Computed values

formula & symmetry & system & method & density of states within about 0.4 eV of the Fermi energy [states/eV per atom] \\
\hline
tetragonal LaC2 & I4/mmm & N substituting for C, 1 in 16 & DFT-PBEsol & 0.333 \\
Zr4MoC5 & R-3m & Se substituting for C (site 3 of 3), 20% Se & DFT-r2SCAN & 0.434 \\